{"compound": "6H-SiC", "system": "started as P63mc (form 2)", "method": "SevenNet-0+D3(BJ) (machine-learned potential)", "energy relative to the R3m structure [meV/atom]": -0.36}